Computed values

According to vdW-DF-C09, YGa$_2$ (space group C2/m) has an electronic DOS in a window of about ±0.4 eV centered on the Fermi energy of 0.470 states/eV per atom.

At the TASK level, Rb$_2$CaMgSb$_2$ (space group P$\bar{4}$m2) shows a calculated bandgap energy of 3.00 eV.

At the r2SCAN level, ZrTiPt$_2$Si$_4$ (space group C2/m) (2/2 superlattice) shows a heat of formation of -0.78 eV/atom.

At the PBEsol level, Cu$_3$FeSe$_2$S$_2$ (space group P$\bar{4}$2m) (2/2 superlattice) shows an electronic DOS in a window of about ±0.4 eV centered on the Fermi energy of 0.479 states/eV per atom, an electron spin polarization in an energy window around E$_F$ of 59.64 %, a highest spin magnetic moment among all atomic sites of 2.637 μB, an E$_{MCA}$ (positive: easy axis, negative: easy plane) of -0.014 meV per atom, a magnetocrystalline anisotropy energy per unit volume (positive values favor an easy axis) of -0.114 MJ/m³ and an orbital contribution to the magnetic moment of the most magnetic element of 0.042 μB.

According to r2SCAN, Sc$_2$HfTiRu$_2$Co$_2$ (space group P4mm) (1/1 superlattice) has a heat of formation of -0.59 eV/atom.

According to PET-OMAD-S (machine-learned potential), Ir$_2$In$_3$ (space group P$\bar{3}$m1) has a K$_0$ of 141 GPa.

According to LDA, HfTiBr$_3$Cl$_3$ (space group P31m) (1/1 superlattice) (remark: doubtful: the k-mesh, or the interpolation on it, may be too coarse) has a total magnetic moment per atom of 0.07 μB per atom.

According to BEEF-vdW, Ca$_3$Zn (space group P4/mmm) (remark: doubtful: it includes the strain energy of another functional's geometry) has a heat of formation of -0.13 eV/atom.

At the PBEsol level, NaAgCd2In2S6 (space group Pc) (2 + 2 superlattice) shows a heat of formation of -0.61 eV/atom.

At the LDA level, a sheet of ZnSnO3 (two layers, turned 180°, O over a deeper O) shows a work function φ of 5.60 eV.

At the r2SCAN+rVV10 level, HfZrNi$_2$Si$_4$ (space group P4mm) shows an electronic DOS in a window of about ±0.4 eV centered on the Fermi energy of 0.584 states/eV per atom.

At the r2SCAN+D3(BJ)-ATM level, CuAuS$_2$F$_2$ (space group P2/m) (1/1 superlattice) shows an electronic DOS in a window of about ±0.4 eV centered on the Fermi energy of 0.504 states/eV per atom.